Computed values

SevenNet-0 (machine-learned potential) predicts that K1 S8 (space group #119) (remark: doubtful: it relaxed to a cell whose proportions differ from the given one's by over 8%) has a wavenumber of the lowest-lying optical phonon at the Brillouin zone centre (negative if imaginary) of -28.87 1/cm. r2SCAN gives Al1 O1 (space group #44) a wavenumber of the lowest-lying optical phonon at the Brillouin zone centre (negative if imaginary) of 172.7 1/cm.